Simulation summary

NiCoGeO4 (P4122) by r2SCAN+U -> effective mass of electrons in the (001) plane 0.38 m₀, effective electron mass in the c direction 0.37 m₀
SmYS2I2 (Pmm2) by r2SCAN+rVV10 -> electron effective mass along [100] 0.81 m₀, b-axis electron effective mass 1.2 m₀, effective electron mass in the c direction 2.2 m₀